compound & symmetry & case & functional & remark & result \\
\hline
Ni$_2$PdCo$_2$ & R-3m & biaxial ε$_∥$ = +1%, (0001) plane & PBEsol & - & lattice constant a 2.563 Å; lattice constant c 30.47 Å; density 9.819 g/cm³; mean distance to the nearest neighbour 2.452 Å; shortest distance from Pd to its first shell of neighbours 2.563 Å; longest distance from Pd to its first shell of neighbours 2.623 Å \\
Be$_2$RbBO$_3$F$_2$ & R32 & at the lattice parameters of CsBe$_2$BO$_3$F$_2$ & PBEsol & - & mean distance to the nearest neighbour 1.629 Å; mean distance from the Rb site to its 6 nearest neighbours 2.937 Å \\
orthorhombic silicon diselenide & - & biaxial ε$_∥$ = +0.75%, (001) plane & PBEsol+D3 & doubtful: it relaxed to a cell whose proportions differ from the given one's by over 8% & electron effective mass 0.50 m_e \\
beta-magnesium chloride & - & - & LDA & - & hole mass (harmonic mean over directions) 1.024 m_e \\